Q: What does r2SCAN+rVV10 give for ZnAg₄S₃ (space group P-1)?
A: The cell volume per atom is 19.7 A^3/atom.

Task: estimate the r2SCAN+rVV10 result for Sc₂Cd₂O₅ (space group C2/m).
Answer: cell volume per atom 12.9 A^3/atom

Task: estimate the r2SCAN+U+rVV10 result for HoCoFeCl7 (space group P-1).
Answer: cell volume per atom 25.9 A^3/atom

Task: estimate the r2SCAN meta-GGA result for Ga₂AgPd (space group P2₁).
Answer: cell volume per atom 15.9 A^3/atom

Task: estimate the r2SCAN+rVV10 result for ZrMgY₂Se₆ (space group Fdd2) (non-spin-polarized).
Answer: cell volume per atom 26.1 A^3/atom

Q: What does r2SCAN meta-GGA give for Sn₃IrFe₄Ta₂Ti (space group I-4m2)?
A: The cell volume per atom is 16.0 A^3/atom.

Task: estimate the r2SCAN+U result for GaFe₃O₄F₄ (space group Pm).
Answer: cell volume per atom 10.9 A^3/atom

Task: estimate the r2SCAN+U result for Fe₁₇Mn₆O₃₂ (space group P2/m).
Answer: cell volume per atom 11.0 A^3/atom

Task: estimate the r2SCAN+rVV10 result for NiAuO₅N (space group C2).
Answer: cell volume per atom 12.3 A^3/atom

Task: estimate the r2SCAN+U+rVV10 result for NiSn2O5 (space group P21/m).
Answer: cell volume per atom 11.9 A^3/atom

Q: What does r2SCAN meta-GGA give for FeSrBa₂N₃ (space group P-1)?
A: The cell volume per atom is 21.4 A^3/atom.

Task: estimate the r2SCAN meta-GGA result for Ga₃MoZr (space group Cmmm).
Answer: cell volume per atom 17.0 A^3/atom

Task: estimate the r2SCAN+U result for Mo₂Cr₃O₁₂ (space group Cm).
Answer: cell volume per atom 10.9 A^3/atom

Task: estimate the r2SCAN+rVV10 result for VCrTe₄ (space group P2₁/m).
Answer: cell volume per atom 26.6 A^3/atom

Task: estimate the r2SCAN meta-GGA result for CsNi3Ag5 (space group P6/mmm).
Answer: cell volume per atom 22.4 A^3/atom

Task: estimate the r2SCAN meta-GGA result for Sc6Rh8Ir8Ge7 (space group Fm-3m).
Answer: cell volume per atom 15.5 A^3/atom